| compound | space group | method | mixing energy relative to Mg5ZnO6 and Cd5ZnO6 in the P-4m2 structure [meV/atom] |
|---|---|---|---|
| monoclinic Mg2Cd3ZnO6 | C2 | PBEsol+D3(BJ)+U | -1.193 |